Calculated properties

At the r2SCAN molecular dynamics level, the recoil ejection of SiF2 from the surface of initially clean Si(100)-p(2×2) (asymmetric dimers) with 5.1 HF/nm² added (1.18 nm² cell, 0 K, one simulation of a 5.607 eV kick along the outward normal to the whole SiF₂ unit, which is anchored by 2 Si-Si bonds and whose Si sits 1.37 Å below the top atom) shows a force pulling the SiF2 back (at 13.3 fs) of 2.83 eV/Å, a force pulling the SiF2 back (at 28.3 fs) of 3.35 eV/Å, a force pulling the SiF2 back (at 47.8 fs) of 3.21 eV/Å, a force pulling the SiF2 back (at 83.8 fs) of 1.04 eV/Å, a force pulling the SiF2 back (at 155.8 fs) of -0.13 eV/Å and a force pulling the SiF2 back (at 220.3 fs) of -0.01 eV/Å.
At the rev-vdW-DF2 level, the splitting of adsorbed SiCl₃I into adsorbed SiCl₃ and one iodine adatom on the silicon-terminated (210) face of TiSi (axis lengths b < c < a) (remark: not checked against measurements) shows a reaction energy (each species adsorbed separately) of -1.75 eV.